When orthorhombic AgSSbSe<sub>2</sub> [Cmc2<sub>1</sub>] is calculated with GGA-PBEsol (remark: doubtful: the cell and its end members may not have kept one structure), the mixing energy relative to AgSbSe<sub>3</sub> and AgSbS<sub>3</sub> in the Cmcm structure is 14.75 meV per atom. We ran BLYP on monoclinic Ag<sub>2</sub>S<sub>3</sub>Sb<sub>2</sub>Se<sub>3</sub> [Cm] (remark: doubtful: it includes the strain energy of another functional's geometry) and found that its mixing energy relative to AgSbSe<sub>3</sub> and AgSbS<sub>3</sub> in the Cmcm structure is 9.584 meV per atom. When monoclinic Ag<sub>2</sub>S<sub>5</sub>Sb<sub>2</sub>Se [Cm] is calculated with BLYP (remark: doubtful: it includes the strain energy of another functional's geometry), the mixing energy relative to AgSbSe<sub>3</sub> and AgSbS<sub>3</sub> in the Cmcm structure is 4.902 meV per atom.